With DFT-r2SCAN, we obtain for ZrNb3In10 (space group Amm2) a shear modulus of 57 GPa and a Young's modulus of 142 GPa.
With DFT-r2SCAN, we obtain for Pr3Ni3Sb4 (space group I-43d) a shear modulus of 35 GPa and a Young's modulus of 91 GPa.
Calculations on CsNO3 (space group P3_1) with r2SCAN+rVV10 yield a shear modulus of 13 GPa and a Young's modulus of 33 GPa.
With DFT-r2SCAN, we obtain for Sc2Pd8Si3As2 (space group Cmce) a shear modulus of 53 GPa and a Young's modulus of 141 GPa.
With DFT-r2SCAN, we obtain for Y2Ti3O7S2 (space group Cmc2_1) a shear modulus of 53 GPa and a Young's modulus of 136 GPa.
Calculations on K2PtTe3 (space group C2/m) with r2SCAN+rVV10 yield a shear modulus of 12 GPa and a Young's modulus of 32 GPa.
With DFT-r2SCAN, we obtain for Ni3CuO (space group Pm-3m) a shear modulus of 61 GPa and a Young's modulus of 165 GPa.
Calculations on Bi4TiS8 (space group F-43m) with DFT-r2SCAN yield a shear modulus of 10 GPa and a Young's modulus of 28 GPa.
Calculations on Li2Ga (space group P6/mmm) with DFT-r2SCAN yield a shear modulus of 33.6 GPa and a Young's modulus of 76.9 GPa.
Calculations on Ba2BeAlO3N (space group C2/m) with r2SCAN+rVV10 yield a shear modulus of 34 GPa and a Young's modulus of 93 GPa.
With DFT-r2SCAN, we obtain for NaPd6O8 (space group Pm-3) a shear modulus of 53 GPa and a Young's modulus of 146 GPa.
With DFT-r2SCAN, we obtain for Sr2ThIr8PbGe6Si2 (space group P4mm) a shear modulus of 75 GPa and a Young's modulus of 186 GPa.
Calculations on NaCaMgHfCo3Si3 (space group P4/nmm) with r2SCAN+rVV10 yield a shear modulus of 37 GPa and a Young's modulus of 87 GPa.
Calculations on ZnIn2SnN4 (space group I-42m) with r2SCAN+rVV10 yield a shear modulus of 59 GPa and a Young's modulus of 157 GPa.
With r2SCAN+rVV10, we obtain for IrTe3 (space group Im-3) a shear modulus of 8 GPa and a Young's modulus of 24 GPa.
With DFT-r2SCAN, we obtain for Ti5PbC4 (space group P63/mmc) a shear modulus of 133 GPa and a Young's modulus of 322 GPa.
With r2SCAN+rVV10, we obtain for Be2TeSe (space group Pca21) a shear modulus of 49 GPa and a Young's modulus of 119 GPa.
With r2SCAN+rVV10, we obtain for Na7O3(OH) (space group Cmc2_1) a shear modulus of 22 GPa and a Young's modulus of 56 GPa.
Calculations on Ru3Ga2Al2 (space group I4/mmm) with DFT-r2SCAN yield a shear modulus of 104 GPa and a Young's modulus of 266 GPa.
Calculations on Nb3O7 (space group P2_1/m) with r2SCAN+rVV10 yield a shear modulus of 45 GPa and a Young's modulus of 113 GPa.
Calculations on Ti2HSe (space group P4/nmm) with r2SCAN+rVV10 yield a shear modulus of 50 GPa and a Young's modulus of 121 GPa.
Calculations on Ba2Sr2ZrW3O6N6 (space group C2) with r2SCAN+rVV10 yield a shear modulus of 94 GPa and a Young's modulus of 238 GPa.
Calculations on Na4Mg2Al20O33F2 (space group R-3m) with DFT-r2SCAN yield a shear modulus of 58 GPa and a Young's modulus of 151 GPa.
Calculations on Pd2PtAl6 (space group P1) with DFT-r2SCAN yield a shear modulus of 54 GPa and a Young's modulus of 141 GPa.